r2SCAN+rVV10 with HSE06 band edges run on ZnPdF₆(011̄2)/HfSe₃(001) stack finished: valence band offset ΔE_v (positive if lower in HfSe₃) = -3.23 eV, conduction band offset ΔE_c (positive if lower in HfSe₃) = -0.157 eV
r2SCAN+rVV10 with HSE06 band edges run on Ibam SiSe2(010) on C2/m Ga2O3(100) finished: valence band offset ΔE_v (positive if lower in Ga₂O₃) = 1.40 eV, conduction band offset ΔE_c (positive if lower in Ga₂O₃) = -0.108 eV